cubic intermetallic OsAl in Pm-3m, No. 221, substitutional Cl on the Al site by r2SCAN + defect scattering theory (remark: not checked against measurements; spin-orbit coupling would change it) => residual resistivity in the dilute limit 2.65 μΩ cm per at.%